Compound & Symmetry & Theory & Energy of formation [eV/atom] & expt. \\
\hline
ErCuOS & No. 166 & DFT (r2SCAN) & -2.30 & - \\
Ca$_{3}$AuAl$_{3}$Ge$_{2}$ (calcium gold aluminum germanide) & No. 189 & r²SCAN+rVV10 & -0.69 & - \\
MgCrO$_{4}$ (magnesium chromium oxide) & No. 63 & hybrid DFT (HSE06) & -1.95 & MgCrO4 (phase not stated): formation enthalpy = -318.3 kcal/mol, or -2.3 eV/atom \\
Ra$_{7}$Ba$_{25}$O$_{32}$ (radium barium oxide) & No. 187 & DFT (r2SCAN) & -2.69 & - \\
Sr3S2F2 & I213 & DFT (r2SCAN) & -3.03 & - \\
BaBi$_{2}$S$_{4}$ (barium bismuth sulfide) & No. 166 & r²SCAN+rVV10 & -0.95 & - \\
pyrochlore Nd$_{2}$Pt$_{2}$O$_{7}$ & - & DFT (r2SCAN) & -2.13 & - \\
Mg$_{24}$Zn$_{7}$GeO$_{32}$ & No. 221 & DFT (r2SCAN) & -2.57 & - \\
Sr$_{4}$ThCO$_{4}$ & No. 139 & r²SCAN+rVV10 & -2.47 & - \\
intermetallic W$_{2}$Fe$_{7}$Ga$_{3}$ & No. 71 & DFT (r2SCAN) & 0.03 & - \\
AlP (aluminum phosphide) & No. 184 & DFT (r2SCAN) & -0.59 & AlP (F-43m): formation enthalpy = -166.5 kJ/mol, or -0.8628 eV/atom (single crystal, 298 K) \\
intermetallic VAl$_{14}$ & No. 136 & DFT (r2SCAN) & 0.00 & - \\
InNbO$_{2}$ (indium niobium oxide) & No. 187 & r²SCAN+rVV10 & -2.10 & - \\
CaUZr$_{22}$O$_{24}$N$_{16}$ & No. 6 & r²SCANh & -2.90 & - \\
BeSnN2 & P3m1 & r²SCAN+rVV10 & -0.31 & - \\
Ti$_{4}$NbN$_{5}$ (titanium niobium nitride) & No. 87 & DFT (r2SCAN) & -1.79 & - \\
IrO$_{2}$H & No. 166 & DFT (r2SCAN) & -0.77 & - \\
TlPb$_{2}$BiTe$_{4}$ (thallium lead bismuth telluride) & No. 123 & r²SCAN+rVV10 & -0.35 & - \\
intermetallic BaYPd$_{2}$ & No. 59 & DFT (r2SCAN) & -0.71 & - \\
Ta$_{3}$Te$_{2}$ (tantalum telluride) & No. 129 & r²SCAN+rVV10 & -0.21 & - \\
CsW$_{4}$Ni$_{20}$Cu$_{4}$Te$_{4}$ & No. 123 & r²SCAN+rVV10 & -0.09 & - \\
GaTi2CO2 & R-3m & DFT (r2SCAN) & -1.90 & - \\
C15 CuBe$_{2}$ & - & DFT (r2SCAN) & -0.15 & - \\
CsScTe3 & Cc & r²SCAN+rVV10 & -1.09 & - \\